Computed values

According to PBEsol + harmonic transition-state theory on rescaled r2SCAN geometries and vibrations, diffusion of interstitial nitrogen in WC in No. 187 (N on the C site with that C atom displaced, fastest direction (nearly isotropic), 1 bar N₂, dilute limit, no compound formation) (remark: not checked against measurements; a lower path may have been missed) has a log10 P (permeability in atoms/m/s, T = 100 °C) of -64.4, a log10 P (permeability in atoms/m/s, T = 400 °C) of -27.4 and a log10 P (permeability in atoms/m/s, T = 800 °C) of -10.2.